bixbyite In2O3, N_O–V_In, q = 0, S = 1, 6-coordinate In site, mean In–O distance 2.19 Å, near-C1 symmetry; HSE06; summed spin population Σρ(In) 0.08 electrons; summed spin population Σρ(N) 1.21 electrons; summed spin population Σρ(O) 0.71 electrons